DFT results

| Formula | Space group | lab value | Functional | Result |
|---|---|---|---|---|
| orthorhombic Nb-Ru-Ir compound Nb3Ru2Ir | Cmmm | - | DFT-r2SCAN | volume-normalised absorption cross-section of a small spherical particle in water over 400–700 nm 7.9 μm²/μm³; volume-normalised absorption cross-section of a small spherical particle in water over 700–1350 nm 5.1 μm²/μm³ |
| orthorhombic lanthanum europium zirconium oxide LaEuZr2O7 | Imma | - | DFT-r2SCAN | mean Bader charge on lanthanum atoms 2.17 e; mean Bader charge on europium atoms 2.10 e; mean Bader charge on zirconium atoms 2.68 e; mean Bader charge on oxygen atoms -1.38 e |
| brookite O2Ti | - | O2Ti (anatase, I41/amd): hole mass 0.8 m_e (298 K) | DFT-r2SCAN | electron density-of-states effective mass 2.3 m_0; conduction-band effective DOS at room temperature 8.9e+19 cm⁻³; energy distance from the lowest conduction band to the next 0.17 eV; hole effective mass mp* 1.7 m_0; hole density-of-states effective mass 1.7 m_0; valence band effective density of states Nv at room temperature 5.4e+19 cm⁻³ |
| triclinic Al3BCa4CrO14Si | P1 | - | r²SCAN+U | bulk-to-shear modulus ratio 2.10; speed of longitudinal sound waves 7.51 km s⁻¹; shear-wave speed cs 4.06 km s⁻¹; mean sound speed 4.53 km s⁻¹; Debye temp. 587 K; minimum phonon thermal conductivity 1.7 W/(m·K) |